Computed values

[RPBE//rev-vdW-DF2] MoCl5* dissociation to MoCl4* + Cl* on O/Mo(110) with 10.7 O atoms/nm², in-plane cell area 1.12 nm² (remark: the layer has a lower arrangement that the search missed; the layer rearranges into a higher form than its reference, and a lower one may exist; further bonds break past the saddle): E_TS relative to the gas-phase reactant = 0.31 eV
[RPBE//rev-vdW-DF2] the reaction Ru(C2H5)Cp(CO)2* → RuCp(CO)2* + C2H5* on Ru(0001) precovered with 1.9 (Cp) per nm², 1.59 nm² cell: E_TS relative to the gas-phase reactant = 1.15 eV, ΔE_a,app (covered − clean), with gas-phase reference states = 0.84 eV